Computed values

1. Mn2AuC (R-3m), (11-20) surface, 8.6 Å film: MACE-MPA-0 (machine-learned potential) surface energy 1.91 J/m²